First-principles data

6-layer stack of InSe in AbbA BccB AbbA BccB AbbA BccB stacking, stacking listed bottom to top, anions in uppercase | r²SCAN+rVV10 (remark: not checked against measurements) | share of the valence band maximum on layer 6 from the bottom 7 % | conduction band minimum relative to the vacuum above (at Γ) -4.596 eV | share of the conduction band minimum on layer 1 from the bottom 10 % | share of the conduction band minimum on layer 2 from the bottom 18 % | share of the conduction band minimum on layer 3 from the bottom 22 % | share of the conduction band minimum on layer 4 from the bottom 23 %